DFT results

Cd6SSe2Te3 (P3m1); PET-OMat-S (machine-learned potential); incompressibility 40 GPa
β-MnO2 (P42/mnm); PBEsol (remark: not the ground state); magnetic moment 1.0 μB/atom
WMo2VSe8 (P-6m2); r²SCAN+rVV10; density of states within about 0.4 eV of the Fermi energy 0.111 states/eV per atom; spin polarization near the Fermi level -25.73 %; highest spin moment of any atom 1.086 Bohr magnetons
VNbMo2O10 (P4mm), +3.6% shear strain between [001] and [100]; CHGNet 0.3.0 (machine-learned potential); ΔE vs. the undeformed cell 1.278 meV/atom; shear stress σs 0.766 GPa
InFe3O6 (R3); PBEsol; formation enthalpy -1.3 eV per atom
Hf2TiVN4 (Cmmm), (001) in-plane biaxial strain of +1%; LDA; magnetic moment 0.1 μB/atom
Pb3ZrRu2O9 (Cmmm); HSE06; highest spin moment of any atom 1.117 Bohr magnetons
BaTl2 (P63/mmc), (0001) in-plane biaxial strain of +0.5%; PBEsol (remark: doubtful); density of states within about 0.2 eV of the Fermi energy 0.182 states/eV per atom
ZrTi3Se8 (P-4m2), -1% biaxial strain in the (100) plane; PBEsol; average volume per atom 22 Å3/atom
Pb3HfTi2O9 (Cmmm); SevenNet-l3i5 (machine-learned potential) (remark: without LO-TO splitting); highest phonon wavenumber at q = 0 (without LO–TO splitting) 769 cm^-1
Li2AgHF2 (P-3m1), (0001) in-plane biaxial strain of +3%; WC; ΔE vs. the undeformed cell 5.943 meV/atom; mean in-plane stress (negative in compression) 2.944 GPa
W2Mo2STe7, sheet, +1.5% biaxial strain in its plane; PBE+D3(BJ) (remark: doubtful); work function φ 4.5 eV
Li2TaNbO6 (Amm2), +3% biaxial strain in the (100) plane; PBE; ΔE vs. the undeformed cell 7.363 meV/atom; mean in-plane stress (negative in compression) 2.850 GPa
Pd2GeSi (P21), (100) in-plane biaxial strain of -1.5%; PBE; density of states within about 0.2 eV of the Fermi energy 0.312 states/eV per atom
HfTi6C7 (R-3m), (0001)-plane biaxial strain: -4.5%, cell clamped out of plane; PET-OMat-S (machine-learned potential); ΔE vs. the undeformed cell 86.93 meV/atom; mean in-plane stress (negative in compression) -32.54 GPa
MgZnO2 (P-4m2), +1.5% biaxial strain in the (001) plane; rigid-ion Morse (force field); ΔE vs. the undeformed cell 1.016 meV/atom; mean in-plane stress (negative in compression) 0.867 GPa